DFT results

PET-MAD-S 1.6 (machine-learned potential) gives MgCdHg3S5 (space group R3m) a V/N of 25.3 Å³ per atom.